HSE06 on r²SCAN geometries run on gallium phosphide (GaP) in F4̄3m, Ni on Ga's site at the P core of the perfect 60° dislocation, Burgers vector 1/2⟨110⟩, line along ⟨110⟩, glide plane (111), core structure: glide set, with a 5/7 ring and a single period, one defect per 15.4 Å of line (remark: not checked against measurements; includes the potential of a charged line, which depends on the cell) finished: transition level above the bulk valence band (+1/-1, at the core) = 1.20 eV